| compound | symmetry | case | method | remark | result |
|---|---|---|---|---|---|
| bixbyite In2O3 | - | magnesium at the indium position, 1 × 10²⁰ cm⁻³ defects in the +1 charge state on C2 indium sites, excluding phonon scattering by free carriers | r2SCAN + T-matrix and Boltzmann transport | this method missed its lab check on dopants that give free carriers; the defect's scattering is probably a little low | mean phonon-defect scattering rate from the force-constant change alone (0.5 THz) 0.048 ns⁻¹; mean phonon-defect scattering rate from the force-constant change alone (1 THz) 0.77 ns⁻¹; mean phonon-defect scattering rate from the force-constant change alone (1.5 THz) 4.4 ns⁻¹; mean phonon-defect scattering rate from the force-constant change alone (2 THz) 18 ns⁻¹; mean phonon-defect scattering rate from the force-constant change alone (3 THz) 65 ns⁻¹; mean phonon-defect scattering rate from the force-constant change alone (4 THz) 71 ns⁻¹ |
| the reaction Mo(N(CH3)2)4* + H* → Mo(N(CH3)2)3* + HN(CH3)2* on Si-terminated tetragonal MoSi2(112) | - | - | r2SCAN+rVV10//rev-vdW-DF2 | the same calculation in rev-vdW-DF2 missed its lab check; the path may rise further; only an estimate, as no saddle converged | activation barrier from the separately adsorbed reactants 0.78 eV |
| the gas-phase dissociative ionization e⁻ + AsO2H → AsO2⁺ + H + 2 e⁻ | - | - | ωB97M-V//ωB97X-D3(BJ) | not checked against measurements | thermochemical threshold energy at 0 K 12.90 eV |
| amorphous In-Zn mixed oxide with a molar In-to-Zn ratio of 2:1 | - | O atom (bonded to 3 In and 1 Zn at 1.94 to 2.29 Å), no defects, quench #1 | r2SCAN with semicore states | such values missed their lab check; a learned potential made the glass | quadrupole coupling C_Q of ¹⁷O -2.31 MHz |
| gas-phase reaction ZnMe(NHEt) → ZnMe(NH2) + C2H4 | - | - | ωB97M-V//PBE0-D3(BJ) | not checked against measurements | reaction enthalpy at 298 K 59.7 kJ/mol; Gibbs energy of reaction at 298 K and 1 bar 15 kJ/mol; Gibbs energy of reaction at 500 K and 1 bar -18 kJ/mol; Gibbs energy of reaction at 700 K and 1 bar -50 kJ/mol |
| amorphous In-Ga-Zn-O (In:Ga:Zn = 1:2:1) | - | Ga atom (bonded to 4 O; to 5 O without the defect; 2.61 Å from the defect) at interstitial H (charge -1; as a hydroxyl; nearest metals Ga at 2.5 Å, Ga at 2.6 Å, Ga at 2.6 Å, In at 2.7 Å and Ga at 3.4 Å) | DFT-r2SCAN | such values missed their lab check; a learned potential made the glass; metals trap two of the electrons, and in HSE06 such forms are almost never as stable as charge +1; includes a lasting rearrangement of the glass | quadrupole coupling C_Q of ⁷¹Ga 11.1 MHz; field-gradient asymmetry η 0.54 |
| melt-quenched amorphous InGaZnO4 (quench rate 270 K/ps) | - | Ga atom (bonded to 5 O at 1.86 to 2.05 Å), no defects, quench #4 | HSE06 on r2SCAN geometries | such values missed their lab check; a learned potential made the glass | quadrupole coupling C_Q of ⁷¹Ga 7.8 MHz |
| zinc blende GaN with Zn on 16.7% of the cation sites and Ti on 16.7% of the cation sites | - | stress-free, one quasi-random Ga32Zn8Ti8N48 cell | HSE06 on r2SCAN+rVV10 geometries | not checked against measurements | highest filled level relative to the wurtzite phase's (aligned at the anions) -0.32 eV; lowest empty level relative to the wurtzite phase's (aligned at the anions) 0.10 eV |
| amorphous In-Ga-Zn-O (In:Ga:Zn = 5:1:3) | - | O atom (bonded to 2 In and 2 Zn; to 2 In and 3 Zn without the defect; 2.72 Å from the defect) at an O vacancy holding one H (charge -1; as H on metal; the missing O was bonded to 3 In and 1 Zn; nearest metals In at 1.9 Å, Zn at 2.3 Å, In at 2.3 Å, In at 2.5 Å and In at 3.7 Å) | DFT-r2SCAN | such values missed their lab check; a learned potential made the glass; it may ionize in a larger cell; metals trap two of the electrons, and in HSE06 such forms are almost never as stable as charge +1 | quadrupole coupling C_Q of ¹⁷O 1.53 MHz; field-gradient asymmetry η 0.77 |
| polar orthorhombic (Pca21) HfO2 with B on 6.25% of the cation sites and compensating vacancies on 1.56% of the O sites | - | stress-free, one quasi-random Hf30B2O63 cell | DFT-r2SCAN | not checked against measurements | mean optical permittivity 4.55 |
| orthorhombic Al3Ni | Pnma | 0.2 at.% Ni-rich | r2SCAN + dilute-defect thermodynamics | this method missed its lab check on diffusion in compounds | effective activation energy at 300 °C of diffusion by the Al vacancy, formation plus migration (along b) 1.79 eV; effective activation energy at 300 °C of diffusion by the Ni vacancy, formation plus migration (along b) 4.37 eV; effective activation energy at 300 °C of diffusion by the Al interstitial, formation plus migration (along b) 2.79 eV; effective activation energy at 300 °C of diffusion by the Ni interstitial, formation plus migration (along b) 1.16 eV |
| gas-phase reaction AlEtCl2 → AlEtCl + Cl | - | - | a collision-limit estimate on r2SCAN-D4//PBE0-D3(BJ) | not checked against measurements | log10 of an upper bound on the high-pressure rate constant in s⁻¹ (200 °C) -36.5; log10 of an upper bound on the high-pressure rate constant in s⁻¹ (300 °C) -27.1; log10 of an upper bound on the high-pressure rate constant in s⁻¹ (400 °C) -20.5 |
| a-SiO2 with a low mass density | - | one CO2 molecule, solute at rest in its lowest-energy site in one amorphous cell, centred 3.04 Å from the nearest atom of the solute-free host, minimum solute–host separation r(O–O) = 2.95 Å | r2SCAN+rVV10 | the glass is a bond-switching model | harmonic wavenumber of the guest with the glass held still (7th highest mode) 70 cm-1; harmonic wavenumber of the guest with the glass held still (8th highest mode) 40 cm-1; harmonic wavenumber of the guest with the glass held still (9th highest mode) 40 cm-1 |
| rutile MgF2 | P42/mnm | H on F's site, with the pure elements as reservoirs | r2SCAN with HSE06 band edges | not checked against measurements | formation energy with Fermi level in mid gap 5.45 eV; most stable charge with Fermi level in mid gap 0.00 e |
| the reaction CH3O* → CH3* + O* on Cu(111) | - | - | RPBE//rev-vdW-DF2 | not checked against measurements | reaction energy (each species adsorbed separately) 0.72 eV |
| HfSiO4 | I41/amd | interstitial W | DFT-r2SCAN | - | distance from the W atom to its nearest neighbour, O (charge -1) 2.15 Å; distance from the W atom to its nearest neighbour, O (charge -2) 2.16 Å; distance from the W atom to its nearest neighbour, O (charge -4) 2.17 Å |